Within r2SCAN+rVV10, a single B adatom on Cu(110) (remark: the adatom is metastable, as it's lower once it enters or rearranges the surface) is found to have a shortest adatom–Cu bond length at the global-minimum site of 1.98 Å, a height above the topmost atom of the clean surface at the most stable adsorption site of 0.59 Å, a Bader charge at the lowest-energy site of -0.28 e and a magnitude of the adatom's Hirshfeld magnetic moment (spin only) at the lowest-energy site of 0.00 μB.